Computed values

r²SCANh gives Ta$_{2}$AsPO$_{10}$ (C2) (remark: doubtful: it includes the strain energy of another functional's geometry) a TaPO$_{5}$–TaAsO$_{5}$ mixing energy (C2/c endmembers as reference) of 4.158 meV/atom.